Q: What does PBEsol give for Cs2AuO4 in I4/mmm (on the lattice of Cs2AuF4)?
A: The density of electronic states g(E) within roughly 0.2 eV on either side of the Fermi level is 2.248 states/eV per atom.

Task: estimate the BLYP result for LiTaO3 in P4/mbm.
Answer: electron effective mass 0.45 mₑ

Q: What does PET-MAD-S 1.6 (machine-learned potential) give for LiLaSb2 in P4/nmm (-2.25% biaxial strain in the (001) plane)?
A: The energy relative to the unstrained structure is 9.106 meV per atom and the mean in-plane normal stress in the tension-positive convention is -2.437 GPa.

Q: What does PET-MAD-S 1.6 (machine-learned potential) give for In2MgLi in F-43m?
A: The average volume per atom is 22.1 Å³/atom.